According to ωB97X-D3(BJ), gaseous Ru(NH2)3⁻ (singlet, anion of: triamidoruthenium) has a q_Hirshfeld(Ru) of -0.01 e and a Hirshfeld fragment charge of each amide (NH2) ligand of -0.33 e.